First-principles data

r2SCAN gives Cr3Al in R-3m a B0 of 112 GPa.

PBEsol+DMFT at 600 K with a fixed double counting gives CuO2Ti4 in Cmcm, no. 63 a proportion of states on the magnetic ions at the poorer edge of the DMFT band gap, defined as 0 if the gap is absent or set by a broad band of 0.00 %.